Calculated properties

Compound	Symmetry	Method	Remark	Energy of mixing from TaC and ZrC in the Fm-3m structure [meV/atom]
Zr3TaC4	Pm-3m	PW91	doubtful: it includes the strain energy of another functional's geometry	-15.46